r2SCAN run on 4H-SiC [P63mc, No. 186], Mg_Si-C_Si associate, 4H polytype, charge 0, C1 but nearly Cs symmetry, local vibrational mode: the 4th highest of 4, mostly of atoms other than the defect's C, in a phonon gap (remark: its lab check passed, but had no case like this; the ground state's spin is unsure) finished: harmonic vibrational frequency shift on substituting ¹³C for the defect's ¹²C = -1.2 cm^-1